Cu₂O (cuprous oxide) (Pn-3m), +4.5% biaxial strain in the (001) plane
functional: DFT (r2SCAN)
remark: doubtful
lowest zone-center optical phonon frequency (negative if imaginary): 59.01 1/cm

CdCoO₂ (P-4m2)
functional: DFT (LDA)
remark: not the ground state
lowest zone-center optical phonon frequency (negative if imaginary): 90.56 1/cm

S₃Cl₂ (trisulfur dichloride) (P2₁/c)
functional: SevenNet-l3i5+D3(BJ) (machine-learned potential)
lowest zone-center optical phonon frequency (negative if imaginary): 41.53 1/cm

HfZrFeAl (F-43m)
functional: PET-OMat-S (machine-learned potential)
lowest zone-center optical phonon frequency (negative if imaginary): 73.28 1/cm

ordered Cd₀.₅Zn₀.₅Te (R3m), -2.25% biaxial strain in the (0001) plane
functional: DFT (LDA)
lowest zone-center optical phonon frequency (negative if imaginary): 32.97 1/cm

ordered Hf₁.₅Zr₁.₅N₂ (Cm)
functional: PET-OMat-S (machine-learned potential)
lowest zone-center optical phonon frequency (negative if imaginary): 97.10 1/cm

LiFe₆Ge₃Si (R3m)
functional: MACE-MPA-0 (machine-learned potential)
lowest zone-center optical phonon frequency (negative if imaginary): 78.96 1/cm

ordered Mg₀.₅Cd₀.₅Te (P-4m2)
functional: SevenNet-l3i5 (machine-learned potential)
lowest zone-center optical phonon frequency (negative if imaginary): 36.69 1/cm

NbSiC₂ (P6₃mc)
functional: DFT-PBEsol
lowest zone-center optical phonon frequency (negative if imaginary): 83.71 1/cm

L12 Cu₃Ag, -1% biaxial strain in the (001) plane
functional: DFT-PBEsol
lowest zone-center optical phonon frequency (negative if imaginary): 129.7 1/cm

CrMoO6 (P4mm), on the lattice of WMoO6
functional: DFT-PBE
remark: doubtful
lowest zone-center optical phonon frequency (negative if imaginary): -624.8 1/cm

Bi3SbSe3Te3 (R3m)
functional: PBE+D3(BJ)
lowest zone-center optical phonon frequency (negative if imaginary): 21.04 1/cm

PbMg₂I₆ (R3m)
functional: MACE-MPA-0+D3(BJ) (machine-learned potential)
lowest zone-center optical phonon frequency (negative if imaginary): 15.24 1/cm

Bi₆Te₅Se (P3m1)
functional: PET-OMAD-S+D3(BJ) (machine-learned potential)
lowest zone-center optical phonon frequency (negative if imaginary): 24.34 1/cm

ordered Hg₀.₅Zn₀.₅S (P6₃mc), +2.4% uniaxial strain along [11-20]
functional: DFT-PBEsol
lowest zone-center optical phonon frequency (negative if imaginary): 24.68 1/cm

SrGa₂ (strontium digallide) (P6/mmm)
functional: DFT (LDA)
lowest zone-center optical phonon frequency (negative if imaginary): 76.49 1/cm

Se (selenium) (P3₁21), +3% biaxial strain in the (0001) plane
functional: r2SCAN+rVV10
lowest zone-center optical phonon frequency (negative if imaginary): 100.0 1/cm

KMgBi (P4/nmm), +0.75% shear strain between [100] and [001]
functional: PET-OMAD-S (machine-learned potential)
lowest zone-center optical phonon frequency (negative if imaginary): 51.16 1/cm

Hf₂Zr₃TiN₆ (P3m1)
functional: PET-OMAD-S (machine-learned potential)
lowest zone-center optical phonon frequency (negative if imaginary): 78.11 1/cm

ordered Cd₀.₅Zn₀.₅S (R3m)
functional: DFT-PBE
lowest zone-center optical phonon frequency (negative if imaginary): 55.93 1/cm

Mg₆As₃Bi (R-3m)
functional: DFT-PBEsol
lowest zone-center optical phonon frequency (negative if imaginary): -56.08 1/cm

In3Ga2P3As2 (R3m), at 3 GPa
functional: SevenNet-0 (machine-learned potential)
lowest zone-center optical phonon frequency (negative if imaginary): 34.15 1/cm

L21 MnRh₂Ge
functional: PET-OMat-S (machine-learned potential)
lowest zone-center optical phonon frequency (negative if imaginary): 148.8 1/cm

Pt4Ge3Si3 (P-6m2)
functional: PET-MAD-S 1.6 (machine-learned potential)
lowest zone-center optical phonon frequency (negative if imaginary): 16.23 1/cm